First-principles data

Q: What does r²SCAN with HSE06 band edges give for a native Si interstitial (Si_i) in forsterite (Mg2SiO4) (Pnma) (remark: further charges may be stable)?
A: The zero-phonon line for electron capture in charge state +3 is 3.61 eV, the relaxation energy for electron capture in charge state +3 is 1.70 eV, the average phonon energy ⟨ħω⟩ for electron trapping at a defect of charge +3 is 64 meV, the Huang–Rhys factor S (lower bound, electron capture, q = +3) is 26.5, the classical electron capture barrier ΔE_b (initial charge +3) is 0.54 eV and the E_em (radiative e⁻ capture, initial charge +3) is 1.91 eV.

Task: estimate the r²SCAN+rVV10 with HSE06 band edges result for a Pr atom occupying a Na lattice site (Pr_Na) in antifluorite Na2Se (remark: further charges may be stable).
Answer: zero-phonon line for hole capture in charge state +1 2.10 eV, Franck–Condon shift for hole capture at charge +1 0.43 eV, mean energy of the phonons coupled to hole capture by a centre of charge +1 22 meV, lower bound on the HR factor for hole capture at charge +1 19.6, classical energy barrier for hole capture by multiphonon emission at charge +1 1.63 eV and PL peak position for radiative hole capture by the +1 charge state 1.67 eV

Task: estimate the r²SCAN+rVV10 with HSE06 band edges result for a vacancy on the O sublattice (V_O) in C22H24N4O4Zn (P-1) (site 2i at 0.12 0.82 0.14) (remark: further charges may be stable).
Answer: zero-phonon line for electron capture in charge state +2 2.19 eV, relaxation energy for electron capture in charge state +2 0.15 eV, E_em (radiative e⁻ capture, initial charge +2) 2.03 eV and luminescence band width at room temperature for capture of an electron by the defect with charge +2 0.21 eV

Task: estimate the r²SCAN with HSE06 band edges result for a Si-on-N antisite defect (Si_N) in orthorhombic MgSiN2 (site 4a at 0.11 0.16 0.42) (remark: further charges may be stable).
Answer: zero-phonon line for hole capture in charge state -1 2.96 eV, Franck–Condon shift for hole capture at charge -1 0.64 eV, mean energy of the phonons coupled to hole capture by a centre of charge -1 74 meV, lower bound on the HR factor for hole capture at charge -1 8.7, classical energy barrier for hole capture by multiphonon emission at charge -1 2.09 eV and PL peak position for radiative hole capture by the -1 charge state 2.32 eV

Q: What does r²SCAN+rVV10 with HSE06 band edges give for a vacancy on the N sublattice (V_N) in C6H4Ag2N8 (Pna21) (site 4a at 0.15 0.28 0.47) (remark: further charges may be stable; Its formation energy is below zero at every Fermi level, so either the crystal takes up this defect in bulk, or a competing phase that would limit it isn't listed)?
A: The zero-phonon line for hole capture in charge state 0 is 1.91 eV, the Franck–Condon shift for hole capture at charge 0 is 0.65 eV, the mean energy of the phonons coupled to hole capture by a centre of charge 0 is 122 meV, the classical energy barrier for hole capture by multiphonon emission at charge 0 is 0.61 eV, the PL peak position for radiative hole capture by the 0 charge state is 1.26 eV and the PL FWHM (300 K, hole capture, initial charge 0) is 0.67 eV.

Q: What does r²SCAN+rVV10 with HSE06 band edges give for a vacancy on the S sublattice (V_S) in Pr3Rb3P4S16 (P-1) (site 2i at 0.27 0.08 0.7) (remark: further charges may be stable)?
A: The zero-phonon line for electron capture in charge state +1 is 2.40 eV, the relaxation energy for electron capture in charge state +1 is 1.04 eV, the average phonon energy ⟨ħω⟩ for electron trapping at a defect of charge +1 is 38 meV, the Huang–Rhys factor S (lower bound, electron capture, q = +1) is 27.2, the classical electron capture barrier ΔE_b (initial charge +1) is 0.44 eV and the E_em (radiative e⁻ capture, initial charge +1) is 1.36 eV.

Task: estimate the r²SCAN+rVV10 with HSE06 band edges result for a Si atom occupying an Al lattice site (Si_Al) in AlAgTe2 (I-42d) (remark: further charges may be stable).
Answer: zero-phonon line for hole capture in charge state -1 1.32 eV, Franck–Condon shift for hole capture at charge -1 0.71 eV, PL peak position for radiative hole capture by the -1 charge state 0.61 eV and PL FWHM (300 K, hole capture, initial charge -1) 0.45 eV

Task: estimate the r²SCAN with HSE06 band edges result for interstitial Cu in MoO3 (P63/m) (remark: further charges may be stable).
Answer: zero-phonon line for electron capture in charge state +2 2.90 eV, relaxation energy for electron capture in charge state +2 0.52 eV, average phonon energy ⟨ħω⟩ for electron trapping at a defect of charge +2 86 meV, Huang–Rhys factor S (lower bound, electron capture, q = +2) 6.1, classical electron capture barrier ΔE_b (initial charge +2) 2.72 eV and E_em (radiative e⁻ capture, initial charge +2) 2.38 eV

Task: estimate the r²SCAN+rVV10 with HSE06 band edges result for a P atom occupying a Si lattice site (P_Si) in GeSiSe3 (C2/m).
Answer: zero-phonon line for electron capture in charge state +1 0.86 eV, relaxation energy for electron capture in charge state +1 0.57 eV, average phonon energy ⟨ħω⟩ for electron trapping at a defect of charge +1 23 meV, Huang–Rhys factor S (lower bound, electron capture, q = +1) 24.6 and classical electron capture barrier ΔE_b (initial charge +1) 0.03 eV

Task: estimate the r²SCAN with HSE06 band edges result for a Sc atom occupying a Mg lattice site (Sc_Mg) in T2-Al2MgC2 (P-3m1) (remark: further charges may be stable).
Answer: zero-phonon line for hole capture in charge state 0 1.84 eV, Franck–Condon shift for hole capture at charge 0 0.31 eV, mean energy of the phonons coupled to hole capture by a centre of charge 0 74 meV, lower bound on the HR factor for hole capture at charge 0 4.2, classical energy barrier for hole capture by multiphonon emission at charge 0 1.84 eV and PL peak position for radiative hole capture by the 0 charge state 1.52 eV